Calculated properties

β-Si₃N₄, Rh-on-Si substitution, charge -2, spin 3/2, about Cs symmetry, nucleus: N with 3 Si at 1.70 to 1.75 Å, 4.53 Å from the atom with the most spin, mean of 2 alike
functional: r2SCAN on HSE06 geometries
remark: in a test radical the isotropic part was over 25% off the all-electron value
a_iso(¹⁴N): 1.56 MHz
¹⁴N anisotropic hyperfine constant b (A∥ = a + 2b): 0.15 MHz

wurtzite AlN (P63mc), Ca on Al's site next to Ca on Al's site, charge 0, spin 1, about C1 symmetry, nucleus: N with 3 Al at 1.90 to 1.95 Å and 1 Ca at 2.19 Å, 3.4 Å from the atom with the most spin
functional: HSE
a_iso(¹⁴N): 12.1 MHz
¹⁴N anisotropic hyperfine constant b (A∥ = a + 2b): 17.7 MHz
¹⁴N quadrupole coupling constant e²qQ/h: 4.92 MHz
asymmetry parameter η: 0.03
net unpaired spin inside the atomic Voronoi polyhedron: 0.739 electrons
PAW-sphere s spin population of the atom: 0.018 electrons

h-BN, B–Mg complex (B_N–Mg_B), at the measured lattice, charge 0, spin 1/2, about C1 symmetry, nucleus: N with 3 B at 1.45 to 1.47 Å, 2.52 Å from the atom with the most spin
functional: PBEsol on HSE06 geometries
a_iso(¹⁴N): -0.28 MHz
¹⁴N anisotropic hyperfine constant b (A∥ = a + 2b): 1.11 MHz
net unpaired spin inside the atomic Voronoi polyhedron: 0.020 electrons

GaN, Be–In complex (Be_Ga–In_Ga), charge 0, spin 1/2, about C1 symmetry, nucleus: N with 4 Ga at 1.95 Å, 2.99 Å from the atom with the most spin
functional: r2SCAN on HSE06 geometries
remark: in a test radical the isotropic part was over 25% off the all-electron value
a_iso(¹⁴N): 5.09 MHz
¹⁴N anisotropic hyperfine constant b (A∥ = a + 2b): 2.91 MHz

Si₂N₂O (Cmc2₁, No. 36), Sc-on-Si substitution, charge +1, spin 1, about C1 symmetry, nucleus: N with 2 Si at 1.75 to 1.76 Å and 1 Sc at 2.17 Å, with the most spin
functional: r2SCAN on HSE06 geometries
remark: in a test radical the isotropic part was over 25% off the all-electron value
a_iso(¹⁴N): 21.9 MHz
¹⁴N anisotropic hyperfine constant b (A∥ = a + 2b): 16.8 MHz

monoclinic ZrO₂ (P2₁/c, No. 14), N–Ta complex (N_O–Ta_Zr), charge +1, spin 1/2, on the O site with 3 Zr at a mean 2.09 Å, about C1 symmetry, nucleus: N with 1 Ta at 2.03 Å and 2 Zr at 2.18 to 2.25 Å, part of the defect and with the most spin
functional: PBEsol on HSE06 geometries
remark: this charge is never the stable one
a_iso(¹⁴N): 14.2 MHz
¹⁴N anisotropic hyperfine constant b (A∥ = a + 2b): 31.8 MHz
¹⁴N quadrupole coupling constant e²qQ/h: 5.71 MHz
net unpaired spin inside the atomic Voronoi polyhedron: 0.740 electrons